{"formula": "C_O-F complex near the a-HfO2/a-In2O3 interface", "case": "2.3 Å into the amorphous In2O3 from interface 1", "xc": "TASK", "remark": "one site in one model; shallow levels aren't counted; includes a wider rearrangement of the stack", "stable charge q between the valence and conduction band edges of a-In2O3 [e]": 5}